PBEsol on HSE06 geometries gives Hf on Y's site next to interstitial H in cubic Y2O3 (Ia-3) (charge +1, spin 1/2, on the Y site with 6 O at a mean 2.28 Å, about C1 symmetry, nucleus: H with 6 O at 2.38 to 2.59 Å and 4 Y at 2.41 to 2.49 Å, part of the defect and with the most spin) (remark: this charge is never the stable one) an A_iso(¹H) of 900 MHz, a T(¹H) (A∥ = A_iso + 2T) of 0.85 MHz and a Voronoi atomic spin population ρ of 0.520 electrons. DFT-HSE06 predicts that Si-site vanadium paired with an interstitial H atom in 4H-silicon carbide (4H polytype, charge -1, spin 1/2, on the hexagonal site of Si, about Cs symmetry, nucleus: H with 1 V at 1.66 Å and 2 Si at 1.86 to 1.91 Å, part of the defect, 1.66 Å from the atom with the most spin) (remark: a mean over unlike nuclei or directions) has an A_iso(¹H) of -31.3 MHz, a T(¹H) (A∥ = A_iso + 2T) of 16.9 MHz, a Voronoi atomic spin population ρ of 0.022 electrons, a site-projected net spin of s character (PAW sphere) of -0.008 electrons and a spin-up minus spin-down p occupation in the atom's PAW sphere of 0.001 electrons. r2SCAN on HSE06 geometries predicts that the Sn–H complex (Sn_Ga–H_i) in GaN (gallium nitride) (charge +1, spin 1/2, about Cs symmetry, nucleus: H with 1 N at 1.03 Å, part of the defect, 3.57 Å from the atom with the most spin) (remark: this charge is never the stable one) has an A_iso(¹H) of 144 MHz, a T(¹H) (A∥ = A_iso + 2T) of 3.20 MHz and a Voronoi atomic spin population ρ of 0.056 electrons. PBEsol on HSE06 geometries predicts that the La–H complex (La_Zr–H_i) in zircon-type ZrSiO4 (charge -1, spin 1/2, about C1 symmetry, nucleus: H with 1 O at 0.99 Å, part of the defect, 2.61 Å from the atom with the most spin) (remark: this charge is never the stable one) has an A_iso(¹H) of 9.40 MHz, a T(¹H) (A∥ = A_iso + 2T) of 2.94 MHz and a Voronoi atomic spin population ρ of 0.014 electrons.